At the HSE06 level, a (010) slab of Cu₂SeSnTe₃Zn in Cm, #8 (12.7 Å film) shows an E_vac − E_VBM of 5.19 eV.
According to r2SCAN, a (110) slab of AuLa₃Rh in Cmcm, #63 (11.7 Å film) has a mean nearest-neighbor separation of 2.811 Å, a slab thickness between the outermost nuclei of 10.23 Å and a minimum nearest-neighbour distance of 2.562 Å.
At the PBEsol level, SSe₂TeZn₄ in R3m, #160 shows a calculated largest spacing between adjacent energy levels near the Fermi level of 0.366 eV and a calculated energy of the lowest unoccupied state relative to the highest occupied state of 0.366 eV.
At the r2SCAN level, a (100) slab of Pd₂Si₂Sr in I4/mmm, #139 (4.3 Å film) shows a mean nearest-neighbor separation of 2.530 Å, a slab thickness between the outermost nuclei of 2.399 Å and a minimum nearest-neighbour distance of 2.393 Å.
According to OFR2, AlGa in Amm2, #38 has a mean density of states in a window of roughly ±0.4 eV centred on EF of 0.368 states/eV per atom.
At the HSE06 level, a Sn-on-Ti substitution (Sn_Ti) in MnTe₄Ti in P3̄m1, #164 (1 in 4) shows a maximum local spin moment of 4.050 μ_B.
At the rVV10 level, a free-standing 2D crystal of S₃SeSnZr in Pmn2₁, #31 (2 layers) (remark: doubtful: the gap is so narrow that the bands may be crossed or inverted) shows a calculated Eg (direct) of 0.592 eV.
According to r2SCAN+SOC, BaLa₃ in R3̄m, #166 (remark: doubtful: it includes the strain energy of another functional's geometry) has a formation energy per atom of 0.10 eV per atom.